First-principles data

With WC, we obtain for a two-dimensional structure of WNb3S4Se4 (remark: doubtful) a work function Φ of 5.58 eV.